DFT results

When OsO₄ on unpassivated, bare Cu(111) (molecular adsorption, coverage 1.14 nm⁻²) is calculated with r²SCAN+rVV10, the shortest interfacial Os-Cu bond, adsorbate Os to substrate Cu is 2.71 angstrom, the shortest interfacial O-Cu bond, adsorbate O to substrate Cu is 2.05 angstrom and the largest change in Os–O bond distance upon adsorption is 0.169 angstrom.